Computed values

## SrMn3(P2O7)2 in P21/c
r²SCAN+U results
nearest neighbours (P–O): 1.51 Å
nearest neighbours (Mn–O): 2.14 Å
nearest neighbours (Sr–O): 2.57 Å

## NaCdPO4 in Pnma, temp. 600 K
r2SCAN meta-GGA results
median free path (heat carriers): 7.8 nm
median speed (heat carriers): 2.5 km/s
median lifetime (heat carriers): 2.7 ps

## GdMoN3 in C2/c
r2SCAN meta-GGA results
vibrational free energy (50 K): 70 meV/atom
vibrational free energy (100 K): 68 meV/atom
vibrational free energy (200 K): 57 meV/atom
vibrational free energy (298 K): 39 meV/atom
vibrational free energy (600 K): -52 meV/atom
vibrational free energy (1000 K): -226 meV/atom

## Ca5SeS4 in C2/m, p-type carriers
r²SCAN+SOC results
Seebeck coefficient at 300 K (doping 1e+18 per cm³): 477 μV/K
Seebeck coefficient at 300 K (doping 1e+19 per cm³): 287 μV/K
Seebeck coefficient at 300 K (doping 1e+20 per cm³): 134 μV/K
Seebeck coefficient at 300 K (doping 1e+21 per cm³): 51 μV/K